Within r²SCAN, ordered LaSn<sub>0.25</sub>Ge<sub>0.75</sub> [Cm] (-2% biaxial strain in the (010) plane) is found to have a theoretical band gap of 0.00 eV.